DFT results

Ga2GeS [I-42d] was studied in r2SCAN, where its lattice thermal conductivity in its best direction at 300 K by the Boltzmann equation in r2SCAN equals 9.37 W/(m K).